| compound | symmetry | case | theory | remark | result |
|---|---|---|---|---|---|
| Al(111) with subsurface interstitial F | - | 2.0 F atoms/nm², lowest-energy site within 2.15 Å below the surface | rev-vdW-DF2 | - | perpendicular height of fluorine measured from the outermost atoms of the clean surface -1.50 Å; d_min(F–Al) 2.08 Å; partial charge on F from Bader analysis -1.12 e |
| amorphous In-Zn-O with In:Zn = 2:1 | - | O atom (bonded to 3 In and 1 Zn; to 2 In and 1 Zn without the defect; 3.38 Å from the defect) at interstitial H (charge +1; as a hydroxyl; nearest metals In at 2.6 Å, Zn at 2.6 Å, In at 2.7 Å, In at 3.1 Å and In at 3.2 Å) | r2SCAN | such values missed their lab check; a learned potential made the glass; includes a lasting rearrangement of the glass | C_Q(¹⁷O) -3.14 MHz; η_Q 0.56 |
| monoclinic HfO2 | - | Cu interstitial defect, most stable configuration of each charge state | HSE06 | not checked against measurements | lowest principal value of the elastic dipole tensor for q = +1, E_F = E_VBM (positive = expansive) 3.9 eV; middle eigenvalue of the elastic dipole tensor, charge state +1, E_F at the valence band maximum (positive for lattice expansion) 8.1 eV; highest principal component of the elastic dipole tensor, P_max (charge state +1, Fermi level at the valence band maximum, positive for expansion of the host) 12.9 eV |
| conversion of adsorbed Pt(CH3)2 and adsorbed hydrogen into adsorbed Pt(CH3) and adsorbed CH4 on Pt(111) | - | - | RPBE//rev-vdW-DF2 | this method puts whole depositions too far uphill | ΔE of reaction with adsorbates at infinite separation -0.15 eV |
| amorphous InGaZnO4 of low density (5.53 g/cm³) | - | In atom (with a share of the trapped electrons; neighbours O at 2.19, 2.20 and 2.22 Å; nearest metal In at 2.98 Å; 2.71 Å from the defect) at interstitial H (charge -1; as a hydroxyl; nearest metals Zn at 2.5 Å, Ga at 2.6 Å, In at 2.7 Å, Zn at 2.8 Å and Ga at 3.0 Å) | r2SCAN | not checked against measurements; a learned potential made the glass; the structure isn't a minimum in HSE06; metals trap two of the electrons, and in HSE06 such forms are almost never as stable as charge +1; includes a lasting rearrangement of the glass; without the cell's charged background, about 0.2 eV higher per unit of positive charge; with the core hole its sign may differ | initial-state ΔBE(In 1s) vs. the In mean in the defect-free film 0.86 eV; ΔE_B(In 1s, initial state) with respect to the same site in the defect-free cell 0.71 eV |
| unsupported (100) nanosheet comprising 8 cationic layers of t-ZrO2 (P42/nmc) | - | indexing cell 3.6 Å × 3.6 Å × 5.2 Å, O-to-NH substitution density of 3 per 37 Å² per side | r2SCAN+rVV10 | not checked against measurements; it may have no barrier to the lower form; sensitive to the arrangement of H; only metastable | average cation–NH bond length for NH coordinated to 3 cations on the higher-vacuum-level face 2.26 Å; atoms-in-molecules (AIM) charge averaged over NH species bonded to 3 cations on the face with the higher-lying vacuum level -1.22 e; average cation–NH2 bond length for NH2 coordinated to 2 cations on the higher-vacuum-level face 2.39 Å; atoms-in-molecules (AIM) charge averaged over NH2 species bonded to 2 cations on the face with the higher-lying vacuum level -0.68 e; mean cation–O bond length for 3-coordinate O on the higher-vacuum-level side 2.15 Å; avg. O Bader charge (bound to 3 cations, higher-E_vac face) -1.35 e |
| m-HfO2 (space group P21/c) with substitutional La at 12.5% and Ge at 6.25% of cation sites plus charge-compensating vacancies at 3.12% of O sites | - | zero pressure, one Hf26La4Ge2O62 SQS | r2SCAN+rVV10 | not checked against measurements; the polar phase is strongly distorted; the monoclinic phase is strongly distorted | relative energy with respect to the ferroelectric Pca2_1 phase 8.9 meV per formula unit |
| amorphous In-Ga-Zn-O (In:Ga:Zn = 2:3:1) | - | Ga atom (bonded to 4 O; 3.71 Å from the defect) at interstitial H (charge +1; as a hydroxyl; nearest metals Ga at 2.6 Å, In at 2.6 Å, Ga at 2.7 Å, In at 2.8 Å and In at 3.0 Å) | HSE06 on r2SCAN geometries | such values missed their lab check; a learned potential made the glass | ⁷¹Ga C_Q 11.1 MHz |
| bare cobalt(0001) | - | reaction [C5H7O2]* + HfCl4 → Cl* + [C5H7O2]HfCl3* at a full inhibitor layer of acetylacetone (enol) (bound by Hacac → C5H7O2* + ½ H2; 2.7 per nm²), supercell area 1.47 nm², p_gas = 10 Pa | transition-state theory on optB88-vdW//r2SCAN+rVV10 | not checked against measurements; from a constrained structure, not a true saddle; the product can fall back, so it assumes a further step that takes 1 s; with estimated vibrations | log10 of the net turnover frequency in s⁻¹ at 150 °C, neglecting competing reactions -0.9; log10 of the net turnover frequency in s⁻¹ at 250 °C, neglecting competing reactions -3.1; log10 of the net turnover frequency in s⁻¹ at 350 °C, neglecting competing reactions -4.6 |
| oxygen interstitial close to the amorphous Al2O3/amorphous InGaZnO4 interface | - | depth of 2.3 Å in amorphous InGaZnO4 from interface 1, 2 O neighbor(s) in charge state +2, 2 Ga and 1 Zn neighbor(s) in charge state -2 | HSE06 | one site in one model; the defect moves or rebonds away from this site | total spin moment in charge state -2 0.00 μB; O–Ga bond length, the shortest bond of the O atom, in charge state -2 1.803 Å; IAO charge of the O atom, charge state -2 -0.91 e |
| amorphous In-Zn-O with In:Zn = 1:5 | - | Zn atom (neighbours O at 1.91, 1.92 and 1.95 Å; nearest metal Zn at 2.69 Å; 2.02 Å from the defect) at an O vacancy (charge +1; the missing O was bonded to 1 In and 4 Zn; nearest metals Zn at 2.0 Å, Zn at 2.0 Å, Zn at 2.0 Å, In at 2.5 Å and Zn at 2.7 Å) | LAK on r2SCAN geometries | not checked against measurements; a learned potential made the glass; it may ionize in a larger cell; the isotropic part lacks core polarization; this form is never the stable one in HSE06 | a_iso(⁶⁷Zn) 112 MHz; smallest-magnitude principal value of the ⁶⁷Zn hyperfine tensor 103 MHz; intermediate-magnitude principal component of the zinc-67 hyperfine interaction 105 MHz; largest-magnitude principal value of the ⁶⁷Zn hyperfine tensor 128 MHz |
| gas-phase dissociative electron attachment e⁻ + GaMe2(NiPr2) → GaMe2 + NiPr2⁻ | - | - | ωB97M-V//ωB97X-D3(BJ) | not checked against measurements | thermochemical threshold at 0 K 2.61 eV |
| gaseous SeMe(SiH3) | - | name: methyl(silyl)selenium | PBE0-D3(BJ)//ωB97X-D3(BJ) | not checked against measurements | vertical ionization energy 8.68 eV; adiabatic IE 8.46 eV; AEA to a weakly bound anionic complex of fragments 0.06 eV; negative-ion vertical detachment energy (ion made up of loosely held fragments) 2.66 eV |
| Ar + Au system (two neutral atoms in free space) | - | lowest electronic state identified | scalar-relativistic r2SCAN | - | E(HOMO) at a distance of 0.3 Å -4.20 eV; E(HOMO) at a distance of 0.35 Å -3.88 eV; E(HOMO) at a distance of 0.4 Å -3.54 eV; E(HOMO) at a distance of 0.45 Å -2.77 eV; E(HOMO) at a distance of 0.5 Å -2.19 eV; E(HOMO) at a distance of 0.6 Å -1.96 eV |
| reconstruction of the clean β-phase Ga2O3 (010) face, with 7.3 O removed per nm² and 2 Cl put in place of each | - | in-plane supercell area: 1.37 nm2 | HSE06//r2SCAN+rVV10 | a rebuilt layer, which a real surface needn't reach | vacuum level shift relative to the unmodified surface, referenced to the electrostatic potential deep in the slab 0.61 eV |
| gas-phase dissociation RuCp(allyl)(CO)⁺ → Ru(allyl)(CO)⁺ + Cp | - | - | ωB97M-V//ωB97X-D3(BJ) | not checked against measurements | D(0 K) 4.09 eV |
| Cu substituting for Mo in amorphous MoN | - | averaged over the different sites | r2SCAN | not checked against measurements; a learned potential made the glass; other atoms move most in some hops; sites were chosen for an easy hop of the host's atom | vacancy-mediated migration barrier into an adjacent Mo vacancy 0.37 eV |
| CH2CCCHCHCHCO(ads) → CH2CCCHCHCHC(ads) + O(ads) on the Rh(211) surface | - | - | rev-vdW-DF2 | - | length of the breaking C-O bond in the transition state 1.93 Å; absolute value of the transition-state imaginary frequency, frozen slab 417 cm^-1; q_ads(TS), net Bader charge -1.20 e; zero-point energy contribution to the forward activation barrier -0.03 eV |
| bixbyite In2O3 | Ia-3 | Ta atom occupying an In lattice site, In(C2) site, q = +2 | PBEsol | - | Ta-O bond length (4 nearest O atoms) 1.97 Å; longitudinal force constant Φ_L(Ta–O) for the 4 O atoms nearest to Ta 10.3 eV/Å²; distance from Ta to each of its 5th through 6th closest O neighbors 2.13 Å; radial spring constant between tantalum and the 5th to 6th closest oxygen atoms 3.0 eV/Å² |
| RuAl | Pm-3m | randomly distributed H interstitials, 11.8 for every 100 atomic sites of the perfect crystal | PBEsol | - | density 7.85 g/cm³; volume dilatation referred to a perfect lattice of as many sites (uncertain by no less than 0.5 percentage points) 2.9 % |
| bare (001) surface of C54-TiSi2 | - | C atom (bonded to 2 O and C, and to Si of the surface) of intact adsorbed EtCOOH, coverage 0.64 × 10¹⁴ cm⁻² | PBEsol ΔSCF on r2SCAN+rVV10 geometries | not checked against measurements; the thin slab distorts; the surface is metastable, as it has a lower form; a bond of the surface opens | C 1s binding energy shift relative to C bonded to 2 O and C in gas-phase propionic acid, after adding the work function of the adsorbate-free surface -3.76 eV |
| CH2CH(CH2)O on Mo(110) | - | - | rev-vdW-DF2 | this method missed its lab check | formation energy referenced to gas-phase CH4, H2O and H2 1.21 eV |
| amorphous In-Ga-O with In:Ga = 3:1 | - | O atom (bonded to 3 In and 1 Ga; 2.40 Å from the defect) at interstitial H (charge +1; as a hydroxyl; nearest metals Ga at 2.4 Å, In at 2.5 Å, Ga at 2.5 Å, In at 2.6 Å and In at 3.3 Å) | LAK on r2SCAN geometries | such values missed their lab check; a learned potential made the glass | C_Q(¹⁷O) -0.89 MHz |
| tetragonal (P42/nmc) Hf0.5Zr0.5O2 | - | clamped to the polar phase's (101) plane at -3% biaxial strain, in its own lowest orientation, one quasi-random Hf16Zr16O64 cell | PBEsol | the same calculation in r2SCAN+rVV10 missed its lab check; functionals disagree widely | mean static dielectric constant at fixed strain 39.6; static permittivity normal to the film at fixed strain, with its fourfold axis at about 45° to the film's normal 45.1; lowest eigenvalue of the clamped static dielectric tensor 17.9; intermediate principal static dielectric constant at constant strain 40.0; maximum principal static dielectric constant, strain-clamped 60.9 |